Computed values

PBEsol ΔSCF on r2SCAN+rVV10 geometries gives a surface Ti atom (bonded to 5 N, and to C of the adsorbate; 0.1 Å above the adsorbate-free surface's top heavy atom) beside the adsorbed product of the step AlMe2(OiPr) → AlMe(OiPr)* + Me* on bare TiN (100) substrate (coverage 0.86 per nm²) (remark: its lab check passed, but had no case like this; the program warned about the relaxation's electronic state; the product may have lower forms) an EB(Ti 2p3/2) − EB(substrate Ti 2p3/2) of 0.19 eV.

PBEsol ΔSCF on r2SCAN+rVV10 geometries predicts that a surface Ti atom (bonded to 8 Si, and to Cl of the adsorbate; 0.1 Å above the adsorbate-free surface's top heavy atom; one of 2 alike) beside reacted SOCl2 (split into S (on Si and Ti), O (on Si and Ti) and 2 × Cl (on Ti)) on clean C54-TiSi2(001) (coverage 0.64 per nm²) (remark: its lab check passed, but had no case like this; the thin slab distorts; the surface is metastable, as it has a lower form; other products may be lower) has an EB(Ti 2p3/2) − EB(substrate Ti 2p3/2) of 0.80 eV.

HSE06 ΔSCF on r2SCAN+rVV10 geometries gives a surface Ti atom (bonded to 6 O; 1.5 Å below the adsorbate-free surface's top heavy atom) beside intact adsorbed SiF4 on hydroxylated anatase TiO2(001) at a terminal OH coverage of 4.7 nm⁻² (coverage 0.78 per nm²) (remark: its lab check passed, but had no case like this; the real surface's full reconstruction is left out; less sure for a transition metal in a compound) an EB(Ti 2p3/2) − EB(substrate Ti 2p3/2) of -0.12 eV.